{"formula": "wurtzite GaN", "sg": "P63mc", "case": "Si on Ga's site next to interstitial H, net spin 1 μB at charge +1 and 0 μB at charge 0", "xc": "HSE06 + one-dimensional multiphonon theory", "remark": "one charge is never the lowest (negative U); the pair isn't bound at some charges; such values missed their lab check badly, and real capture can be far faster", "direct non-radiative multiphonon capture cross-section for electrons at 300 K, defect initially in charge state +1 [cm²]": 5.4e-14, "direct non-radiative multiphonon capture cross-section for electrons at 150 K, defect initially in charge state +1 [cm²]": 7.1e-14, "direct non-radiative multiphonon capture cross-section for electrons at 450 K, defect initially in charge state +1 [cm²]": 5.5e-14, "direct multiphonon electron capture coefficient at 300 K for the defect in charge state +1 [cm³/s]": 1.4e-06, "thermal activation energy of σn near 300 K, electron capture at q = +1 [eV]": 0.00}
{"formula": "adsorbed HCOOH → adsorbed COOH + adsorbed H on Ru(0001) bearing 1.9 adsorbed chd per nm²", "case": "1.59 nm² cell, chd: 1,3-cyclohexadiene", "xc": "harmonic transition-state theory on RPBE//rev-vdW-DF2", "log10 of the rate constant of the forward reaction in s⁻¹ at 200 °C": 8.4, "log10 of the rate constant of the forward reaction in s⁻¹ at 300 °C": 9.1, "log10 of the rate constant of the forward reaction in s⁻¹ at 400 °C": 9.6, "log10 of the reverse rate constant in s⁻¹ at 300 °C, per site at unit coverages": 2.8}
{"formula": "O-covered W(110) (0.50 ML, threefold sites, 2×1)", "case": "Cl atom (in Cl3Ti; bonded to Ti, and to 2 W of the surface) of the adsorbed product of the step TiCl4 → TiCl3* + Cl*, areal coverage of 0.88 per square nanometer", "xc": "RPBE ΔSCF on r2SCAN+rVV10 geometries", "remark": "not checked against measurements; the product may have lower forms", "ΔBE(Cl 2p3/2) vs. Cl bonded to Ti in TiCl4(g) (adsorbate-free surface work function Φ added) [eV]": -2.15}
{"formula": "Si3N4 on Si(111)", "case": "Si atom (bonded to 4 N at 1.66 to 1.82 Å; 2.3 Å from the defect's centre; 4.6 Å into the amorphous Si3N4 from the interface) at interstitial H (charge +1; 3.3 Å into the amorphous Si3N4 from the interface) in a stack", "xc": "PBEsol ΔSCF on HSE06 geometries", "remark": "atoms' shifts narrowly missed their lab check; one small model of the interface; the frozen core made Si's shifts 12% too large in test molecules", "Si 2p core-level shift relative to the same atom in the defect-free structure [eV]": 1.03, "Si 2p ΔBE, initial-state part (with defect minus without, same atom) [eV]": 1.04, "final-state (screening) contribution to the Si 2p binding energy shift relative to the same atom in the defect-free structure [eV]": -0.01}